We ran r²SCAN on the (114) surface of orthorhombic Sr3Pt4In4 in #71 and found that its work function is 3.42 eV. We ran r²SCAN on orthorhombic Ti5Co2Zn4 in #55 and found that its shear modulus is 75 GPa and its Young's modulus is 189 GPa. When orthorhombic Ni5Zn2Si in #65 is calculated with r²SCAN, the calculated band gap is 0.00 eV. We ran r²SCAN on orthorhombic erbium nickelate (remark: 4f moments left out) and found that its largest atomic moment is 1.32 μB, its magnetisation is 0.23 T and its lead of parallel spins over the best other order is 12 meV per magnetic atom.